First-principles data

We ran r²SCAN+rVV10 on Py adsorbed on bare GaP(110) (coverage 0.80 × 10¹⁴ cm⁻², molecular state) and found that its d_min(N_ads-Ga_surf) is 2.08 Å.